DFT results

Task: estimate the DFT-r2SCAN result for Pt on Si's site in ZrSiO4 in I41/amd.
Answer: minimum Pt–O interatomic distance in charge state +1 1.85 Å, magnitude of the Pt displacement from its lattice site for defect charge +1 0.03 Å, minimum Pt–O interatomic distance in charge state 0 1.88 Å, magnitude of the Pt displacement from its lattice site for defect charge 0 0.06 Å, minimum Pt–O interatomic distance in charge state -1 1.93 Å and magnitude of the Pt displacement from its lattice site for defect charge -1 0.00 Å

Q: What does DD-RSH-CAM give for Pt_i in rhombohedral TiBaO3 (remark: this charge state isn't settled)?
A: The minimum Pt–O interatomic distance in charge state +6 is 1.87 Å, the minimum Pt–O interatomic distance in charge state +4 is 1.91 Å, the minimum Pt–O interatomic distance in charge state +3 is 1.90 Å, the minimum Pt–O interatomic distance in charge state +2 is 2.00 Å and the minimum Pt–O interatomic distance in charge state +1 is 2.01 Å.